DFT results

| formula | space group | case | theory | remark | result |
|---|---|---|---|---|---|
| self-trapped hole center in the peroxide configuration (q = +2) in amorphous In-Ga-Zn oxide (1:3:6 cation ratio) | - | average for sites at the top of the valence band, Fermi energy at the bottom of the conduction band, relative to the film without the defect | DD-PBE0 | a learned potential made the glass; not checked against measurements, and a related check on crystals missed | defect formation energy E^f[X^q] for q = +2 4.91 eV |
| m-hafnia | - | point defect Se<sub>O</sub>, O site in a shell of 3 Hf, mean radius 2.08 Å, charge states +4 and +3 with net moments of 0 μB and 1 μB respectively, the +4 state being metastable | DD-r2SCAN | it has rearranged away from the named sites; one charge is never the lowest (negative U) | (4+/3+) defect level above the top of the valence band 2.18 eV; (4+/3+) defect level below the bottom of the conduction band 4.40 eV |
| e + VO(NH<sub>2</sub>) → NH<sub>2</sub> + VO+ + 2e (dissociative ionization, gas phase) | - | - | B2GP-PLYP-D3(BJ)//ωB97X-D3(BJ) | not checked against measurements | thermodynamic energy threshold E<sub>thr</sub> at 0 K 10.51 eV |
| amorphous indium gallium oxide with an atomic In:Ga ratio of 1:5 | - | Ga atom (bonded to 4 O; 3.53 Å from the defect) at an O vacancy (charge 0; the missing O was bonded to 3 Ga; nearest metals Ga at 1.5 Å, Ga at 1.8 Å, Ga at 2.1 Å, Ga at 3.2 Å and Ga at 3.5 Å) | r²SCAN | not checked against measurements; a learned potential made the glass; with the core hole its sign may differ | initial-state Ga 1s core-level binding energy shift relative to the Ga average in the defect-free film 0.34 eV; initial-state Ga 1s core-level binding energy shift relative to the same atom in the defect-free structure 0.23 eV |
| alpha-aluminum oxide | - | H<sub>i</sub>–Mg<sub>Al</sub> pair, charge +1, spin 1/2, about C1 symmetry, nucleus: Al with 6 O at 1.83 to 1.99 Å, 1.88 Å from the atom with the most spin | HSE | this charge is never the stable one; the isotropic part lacks core polarization | smallest-magnitude principal value of the ²⁷Al hyperfine tensor -21.9 MHz; intermediate-magnitude principal component of A(²⁷Al) -24.8 MHz; principal ²⁷Al hyperfine coupling of largest magnitude -25.6 MHz |
| methylated amorphous SiO2 (a model of SiOCH), with 2.8 Si-CH3 and 1.4 OH per nm² | - | reaction O-H* + Ta(NMe2)5 → O-Ta(NMe2)4* + HNMe2 (Ta(NMe2)5 = pentakis(dimethylamido)tantalum) at a full inhibitor layer of (dimethylamino)trimethylsilane (bound by SiMe3(NMe2) + H* → SiC3H9* + C2H7N; 0.7 per nm²), 1.45 nm² cell, gas at 10 Pa | transition-state theory on r2SCAN+rVV10 | not checked against measurements; one patch of a glass that a learned potential made; the slab may have a lower form; with estimated vibrations | Arrhenius activation energy of the reaction from the adsorbed state at 250 °C 0.88 eV; log10 of the frequency factor for reaction of the adsorbed molecule in s⁻¹ at 250 °C 13.8; log10[k(250 °C)/s⁻¹] for the adsorbed precursor state reacting 5.3; log10 of the rate constant of the reverse reaction in s⁻¹ at 250 °C 4.3; log10 of the reaction probability per surface collision at 250 °C -7.8 |
| ZrO<sub>2</sub> in the tetragonal P42/nmc structure with Sr replacing 3.12% of the cations, charge-balanced by vacancies on 1.56% of the O sites | - | Zr<sub>31</sub>SrO<sub>63</sub> SQS supercell, one configuration, matched to the polar phase's (111) plane at -2% biaxial strain, own lowest-energy orientation | r2SCAN+rVV10 | - | average Born effective charge of Sr 2.61 e; average Born effective charge of Zr 5.39 e; average Born effective charge of O -2.69 e |
| the gas-phase dissociative ionization e⁻ + HfF3(NMe2) → HfF2(NMe2)⁺ + F + 2 e⁻ | - | - | B2GP-PLYP-D3(BJ)//ωB97X-D3(BJ) | not checked against measurements | thermodynamic energy threshold E<sub>thr</sub> at 0 K 13.68 eV |
| hydrogen-terminated silicon (111) with one Si-H bond per top-layer atom | - | etch step (*Si)3Si(NH2) + H2O(g) → (*Si)2Si(NH2)(OH) + *SiH (H2O breaking the Si-Si back bond), lateral cell size: 1.15 nm² | r2SCAN+rVV10 | - | Si-O distance at the transition state (a bond that the reaction forms) 1.81 Å; Si-H distance at the transition state (a bond that the reaction forms) 1.85 Å; oxygen–hydrogen separation in the transition state for the bond that breaks 1.10 Å; TS bond distance of the Si–Si bond cleaved in the reaction 3.21 Å; lower limit for the imaginary reaction-coordinate frequency of the activated complex 427 cm⁻¹ |
| regular Hf-O bond near the interface of HfO2 on Si(001) | - | 1.7 Å into the amorphous HfO2 from interface 1, the upper (001) face of Si against HfO2, total charge 0, reaction: among the atoms of Hf-O + H2, a step that breaks Si-O and H-H and forms Si-H, O-Hf and O-H | RPBE | one path at one site in one model; a more direct path may be much lower; an end point may not be fully relaxed; more than one step, with one saddle converged; not checked against measurements | energy of the transition state relative to the final state 0.85 eV |
| F-43m SiGe containing 2.2×10²⁰ cm⁻³ of P_Si defects (0.926% of Si sites) | - | ordered alloy phase, periodic dopants in the neutral charge state, lattice vectors of the r2SCAN-relaxed undoped host | r²SCAN | not checked against measurements | average relative change in lattice parameter for an unconstrained cell -0.025 %; linear lattice strain per unit dopant concentration -1.15 Å³; calculated strain-only band gap change ΔE<sub>g</sub> on doping -0.001 eV |
| a (100) superlattice of rutile TiO2 and ZrO2 | - | 2 and 1 cation planes in turn, stress-free, space group Pnn2, the ideal rutile cell's axes | PBEsol on r2SCAN+rVV10 geometries | not checked against measurements; the rutile cell can't hold a distortion that may lower it | average Born effective charge of O along the a axis -2.97 e; ⟨Z*<sub>bb</sub>⟩ of O -2.99 e; ⟨Z*<sub>cc</sub>⟩ of O -3.26 e |
| the gas-phase ion-pair formation e⁻ + CClBr2I → CBr2I⁺ + Cl⁻ + e⁻ | - | - | ωB97M-V//ωB97X-D3(BJ) | not checked against measurements | thermodynamic energy threshold E<sub>thr</sub> at 0 K 7.01 eV |
| In<sub>2</sub>O<sub>3</sub> in the amorphous phase | - | O atom (of a hydroxyl; neighbours In at 2.16 Å (which has 5 O), In at 2.43 Å (6 O), In at 2.44 Å (6 O); H at 0.978 Å; 0.98 Å from the defect) at interstitial H (charge -1; as a hydroxyl; nearest metals In at 2.7 Å, In at 2.7 Å, In at 2.8 Å, In at 3.0 Å and In at 3.1 Å) | HSE06 ΔSCF on r2SCAN geometries | a learned potential made the glass; it may ionize in a larger cell; metals trap two of the electrons, and in HSE06 such forms are almost never as stable as charge +1; without the cell's charged background, about 0.2 eV higher per unit of positive charge | O 1s binding energy relative to the average for oxygen in the defect-free film 1.00 eV |
| dissociative (e,2e) reaction of gas-phase LuCl<sub>2</sub> leading to neutral LuCl and the Cl⁺ ion | - | - | CCSD(T)//ωB97X-D3(BJ) | not checked against measurements | thermodynamic energy threshold E<sub>thr</sub> at 0 K 17.24 eV |
| ruthenium | P6<sub>3</sub>/mmc | bound vacancy–carbon pair, C adjacent to 5 Ru | r²SCAN | rough, from a coarse k-mesh | Ω<sub>rel</sub> 1.4 Å³ |